KRbMn2F6 in Fm-3m was studied in DFT-PBEsol (remark: not the ground state), where its polycrystalline longitudinal elastic wave velocity vl equals 5.467 km s⁻¹, its isotropic aggregate VS equals 2.848 km s⁻¹ and its Debye temperature from elastic wave velocities equals 387.5 K.
Within DFT (LDA), GaSb is found to have a polycrystalline longitudinal elastic wave velocity vl of 4.132 km s⁻¹, an isotropic aggregate VS of 2.377 km s⁻¹ and a Debye temperature from elastic wave velocities of 259.6 K. As measured, it has a longitudinal speed of sound of 4.26 km/s (298 K), a transverse speed of sound of 2.52 km/s and a Debye temperature of 266 K (zincblende, 300 K).
zinc blende SiGe in F-43m, No. 216 was studied in PET-MAD-S 1.6 (machine-learned potential), where its polycrystalline longitudinal elastic wave velocity vl equals 6.012 km s⁻¹, its isotropic aggregate VS equals 3.484 km s⁻¹ and its Debye temperature from elastic wave velocities equals 414.5 K.
GaBAl₆P₈ in P1, No. 1 was studied in PET-OMat-S (machine-learned potential), where its polycrystalline longitudinal elastic wave velocity vl equals 7.773 km s⁻¹, its isotropic aggregate VS equals 4.520 km s⁻¹ and its Debye temperature from elastic wave velocities equals 554.1 K.
Within DFT (LDA), rock-salt LiCl in Fm-3m is found to have a polycrystalline longitudinal elastic wave velocity vl of 6.010 km s⁻¹, an isotropic aggregate VS of 3.619 km s⁻¹ and a Debye temperature from elastic wave velocities of 478.9 K. Experimentally, LiCl (Fm-3m) has a longitudinal speed of sound of 5.273 km/s (rock salt, 295 K, Hill average of single-crystal constants, ultrasonic pulse), a transverse speed of sound of 3.058 km/s (NaCl structure, polycrystal, derived from elastic constants and density, VRH average) and a Debye temperature of 420 K.
Within PET-OMat-S (machine-learned potential), Al₃GaSb₂As₂ in Fmm2, No. 42 is found to have a polycrystalline longitudinal elastic wave velocity vl of 4.845 km s⁻¹, an isotropic aggregate VS of 2.783 km s⁻¹ and a Debye temperature from elastic wave velocities of 307.5 K.
Within GFN1-xTB (tight binding), GaAs is found to have a polycrystalline longitudinal elastic wave velocity vl of 4.341 km s⁻¹, an isotropic aggregate VS of 2.371 km s⁻¹ and a Debye temperature from elastic wave velocities of 272.5 K. When it is measured, the longitudinal speed of sound is 5.15 km/s (acoustic velocity for backward Brillouin scattering), the transverse speed of sound is 3.35 km/s (300 K) and the Debye temperature is 345 K (cubic, 300 K).
Within PET-OMat-S (machine-learned potential), zinc-blende InSb in F-43m is found to have a polycrystalline longitudinal elastic wave velocity vl of 3.320 km s⁻¹, an isotropic aggregate VS of 1.745 km s⁻¹ and a Debye temperature from elastic wave velocities of 175.1 K. As measured, InSb (F-43m) has a longitudinal speed of sound of 3.59 km/s (293 K), a transverse speed of sound of 1.91 km/s (293 K) and a Debye temperature of 202 K.